First-principles data

Q: What does HSE06 give for a (001) slab of Sc-Ti-In compound Sc5TiIn6 [Immm] (6.6 Å thick layer)?
A: The work function is 3.82 eV.

Q: What does PBEsol give for the (110) surface of Mg2AuAg [Fm-3m] (18.5 Å film)?
A: The work function is 4.13 eV.

Q: What does PBEsol give for a (001) film of Au-Ga compound Au2Ga5 (~10 Å thick, indexed on the ordered crystal's axes, outermost Au replaced by Ag)?
A: The work function is 4.27 eV.

Task: estimate the r²SCAN+rVV10 result for a sheet of chromium manganese telluride CrMn3Te8 [R-3m] (thickness of 2 layers).
Answer: work function 5.12 eV

Task: estimate the HSE06 result for the (110) surface of Ti2NiAu [P4mm] (11.1 Å film).
Answer: work function 4.40 eV

Q: What does TM give for the (100) surface of Z-phase TaCrN [P4/nmm] (6.0 Å film)?
A: The work function is 4.25 eV.

Q: What does r²SCAN+SOC give for a (110) slab of lanthanum zinc silicide LaZnSi [I41md] (7.5 Å thick layer)?
A: The work function is 3.38 eV.

Task: estimate the rVV10 result for a sheet of platinum selenide PtSe4 [P21/c] (thickness of 2 layers).
Answer: work function 5.10 eV

Task: estimate the r2SCAN result for a (100) slab of Sc-Pd-Ga compound Sc2Pd2Ga [Immm] (6.4 Å thick layer).
Answer: work function 3.94 eV

Task: estimate the v2-sregTM result for a (100) slab of Y-Co-Ga compound YCo2Ga2 [I4/mmm] (4.0 Å thick layer).
Answer: work function 4.05 eV

Q: What does PBEsol give for a (10-10) slab of Sc-Ag-In-Al compound Sc4Ag2InAl [R-3m] (4.2 Å thick layer)?
A: The work function is 3.60 eV.

Task: estimate the LDA result for a (010) slab of Ba-In compound Ba2In [Pnma] (8.8 Å thick layer).
Answer: work function 2.75 eV

Q: What does r²SCAN+SOC give for a (100) slab of strontium palladium silicide SrPd2Si2 [I4/mmm] (8.5 Å thick layer)?
A: The work function is 3.78 eV.

Task: estimate the r2SCAN result for a (10-10) slab of La-Au-Ag compound La3Au2Ag3 [P-62m] (6.4 Å thick layer).
Answer: work function 3.07 eV

Task: estimate the r2SCAN result for a (110) slab of Ti-Mo-Ni compound Ti2MoNi [P4/mmm] (4.4 Å thick layer).
Answer: work function 4.28 eV

Q: What does r2SCAN give for a (100) slab of Ti-Ta-Cu compound TiTaCu [P4/nmm] (6.4 Å thick layer)?
A: The work function is 3.58 eV.

Task: estimate the vdW-DF-cx result for a (0001) slab of Pt-Au-Ag compound Pt2AuAg3 [P-3m1] (7.1 Å thick layer).
Answer: work function 4.92 eV

Q: What does r2SCAN give for a (110) film of Co-Pt-Cu-Al compound CoPtCuAl5 (film thickness ~8 Å) (remark: doubtful)?
A: The work function is 4.73 eV.

Q: What does r²SCAN+SOC give for the (10-10) surface of La3RhIn3Sn2 [P-62m] (19.9 Å film)?
A: The work function is 3.20 eV.

Task: estimate the PBEsol result for a (010) slab of Ti-Mo-Bi compound Ti4MoBi [C2/m] (6.8 Å thick layer).
Answer: work function 3.54 eV

Q: What does LDA give for a (100) slab of Ca-Mg-Y compound Ca2Mg5Y [I4/mmm] (10.7 Å thick layer)?
A: The work function is 3.42 eV.

Q: What does PBEsol give for the (100) surface of ScRhCuSi2 [I-4m2] (7.7 Å film)?
A: The work function is 4.25 eV.

Q: What does r2SCAN give for a (100) slab of Y-Au-Bi compound YAuBi2 [P4/nmm] (9.2 Å thick layer)?
A: The work function is 3.90 eV.

Q: What does MS1 give for a (100) slab of Cr-Mn-Al compound CrMnAl [I4mm] (7.1 Å thick layer) (remark: doubtful)?
A: The work function is 3.79 eV.